Within rev-vdW-DF2, Zr on Mo's site beside O on S's site in free-standing monolayer 2H-MoS2 is found to have a thermodynamically stable charge state with the Fermi level at mid-gap of -1 e.
Within rev-vdW-DF2, B interstitial inside the layer of free-standing monolayer 1T-PtSe2 is found to have a thermodynamically stable charge state with the Fermi level at mid-gap of 0.00 e.
(C_Se–V_Se) pair, both in one Se plane, in free-standing trigonal-prismatic (2H) monolayer MoSe2 was studied in HSE, where its thermodynamically stable charge state with the Fermi level at mid-gap equals 0.00 e, its largest stable q (signed) equals 0.00 e and its smallest stable q (signed) equals -1 e.
Within r2SCAN+rVV10, Re_i (intralayer) in free-standing monolayer 2H-WSe2 (remark: its charges may be different centres) is found to have a thermodynamically stable charge state with the Fermi level at mid-gap of 0.00 e.